{"compound": "Ag in fcc Cu: grain-boundary diffusion, Σ9 (221)[1-10] symmetric tilt", "method": "r²SCAN", "remark": "this method missed its lab check", "energy of the substitutional Ag above the most stable state of Ag there [eV]": 0.00, "energy of the pair of substitutional Ag and a vacancy on Cu sites above the most stable state of Ag there [eV]": 0.10, "energy of the Ag interstitial or interstitialcy above the most stable state of Ag there [eV]": 0.88}
{"compound": "Ag in fcc Au: grain-boundary diffusion, Σ9 (221)[1-10] symmetric tilt", "method": "RPBE", "remark": "the same calculation in r2SCAN missed its lab check", "energy of the substitutional Ag above the most stable state of Ag there [eV]": 0.00, "energy of the pair of substitutional Ag and a vacancy on Au sites above the most stable state of Ag there [eV]": 0.25, "energy of the Ag interstitial or interstitialcy above the most stable state of Ag there [eV]": 0.72}